Calculated properties

Compound & Symmetry & Functional & Remark & Mixing energy relative to Cd$_2$ZnS$_2$Te and Cd$_2$ZnSe$_2$Te in the I-4m2 structure [meV atom⁻¹] \\
\hline
Cd$_4$Zn$_2$SeS$_3$Te$_2$ & C2 & SCAN+rVV10 & doubtful: it includes the strain energy of another functional's geometry & 1.490 \\